{"compound": "TaWMo4CuIr", "space_group": "Pmm2", "system": "+3% biaxial strain in the (010) plane", "method": "MACE-MPA-0 (machine-learned potential)", "energy relative to the unstrained cell [meV/atom]": 38.24, "mean in-plane stress, positive in tension [GPa]": 12.21}
{"compound": "monoclinic TiMo4", "space_group": "C2/m, monoclinic", "system": "+3% biaxial strain in the (010) plane, other dimensions held", "method": "EAM (force field)", "energy relative to the unstrained cell [meV/atom]": 40.83, "mean in-plane stress, positive in tension [GPa]": 12.66}
{"compound": "orthorhombic PdPt2AgO6", "space_group": "Cmmm, orthorhombic", "system": "+1.6% biaxial strain in the (001) plane", "method": "PET-MAD-S 1.6 (machine-learned potential)", "energy relative to the unstrained cell [meV/atom]": 6.343, "mean in-plane stress, positive in tension [GPa]": 5.296}
{"compound": "orthorhombic Rb2CuPo2", "space_group": "Ibam, orthorhombic", "system": "+1% biaxial strain in the (001) plane", "method": "PET-MAD-S 1.6 (machine-learned potential)", "energy relative to the unstrained cell [meV/atom]": 0.720, "mean in-plane stress, positive in tension [GPa]": 0.294}
{"compound": "tetragonal Zr4Pd4In2BiSb", "space_group": "I-4, tetragonal", "system": "+1.5% biaxial strain in the (001) plane, other dimensions held", "method": "PBEsol", "energy relative to the unstrained cell [meV/atom]": 8.042, "mean in-plane stress, positive in tension [GPa]": 3.931}
{"compound": "SrCaAg2AsP", "space_group": "P-3m1", "system": "+1.5% biaxial strain in the (0001) plane", "method": "N12", "energy relative to the unstrained cell [meV/atom]": 5.087, "mean in-plane stress, positive in tension [GPa]": 2.458}
{"compound": "orthorhombic PbTi2SnO6", "space_group": "Amm2, orthorhombic", "system": "-0.5% uniaxial strain along [100]", "method": "SevenNet-l3i5 (machine-learned potential)", "energy relative to the unstrained cell [meV/atom]": 0.101, "uniaxial stress, positive in tension [GPa]": -0.461}
{"compound": "moissanite-6H (SiC)", "system": "+1.5% shear strain between [1-100] and [11-20]", "method": "PET-OMAD-S (machine-learned potential)", "energy relative to the unstrained cell [meV/atom]": 1.270, "shear stress [GPa]": 2.637}